crystal	space group	case	method	remark	result	measured
Ni$_{8}$CoFe$_{2}$Mn	Pmm2	-	GGA-PBE	-	mean density of states in a window of roughly ±0.4 eV centred on E$_{F}$ 0.844 states/eV per atom; degree of spin polarisation around E$_{F}$ -37.92 %; highest spin moment of any atom 3.285 Bohr magnetons	-
wurtzite GaP	-	under biaxial strain of -1% in the (0001) plane	PBE+D4	-	harmonic mean of the directional hole effective masses 0.273 m₀; total energy per atom referenced to zero strain 2.781 meV atom⁻¹; avg. in-plane stress (+ = tension) -2.107 GPa	unstrained GaP (zincblende, F-43m): hole mass 0.5 m_e (300 K)
MoCaSe2Cl	I-4m2, #119	-	DFT-LDA	-	calculated energy gap 0.00 eV	-
CoRu$_{3}$	Pmm2	-	rSCAN	-	net magnetization 0.22 μ_B/atom	-
Hf2Pt2Se3S5	-	sheet, +3% biaxial strain in its plane	GGA-PBEsol	-	conduction-band effective mass 0.55 m₀	-
high quartz (SiO$_{2}$)	-	ε_[1$\bar{1}$00] = +4.5%, uniaxial	GGA-PBE	-	calculated energy gap 5.87 eV	unstrained SiO2 (amorphous, fused silica): band gap 9.0 eV (298 K)
TaPtSe4	P2/m	-	LDA (VWN)	-	mean density of states in a window of roughly ±0.2 eV centred on E$_{F}$ 0.553 states/eV per atom	-
Cd$_{2}$SSe	Pmn2$_{1}$	-	DFT-LDA	-	longest Se–X distance (X = first-shell neighbor) 2.597 angstrom	-
TiSnPb$_{2}$O$_{6}$	P4mm	-	LAK	-	volume per atom 13.6 Å³/atom	-
Ge$_{2}$ZrTiO$_{6}$	I4mm	-	RPBE	-	calculated energy gap 1.68 eV	-
Bi$_{2}$Na$_{3}$	C2/c	ε_[100] = -1.2%, uniaxial	r²SCAN	doubtful	mean density of states in a window of roughly ±0.2 eV centred on E$_{F}$ 0.279 states/eV per atom	-
Ti$_{2}$SnBaO$_{6}$	Imm2	-	GGA-PBEsol	-	calculated minimum direct energy gap 1.908 eV	-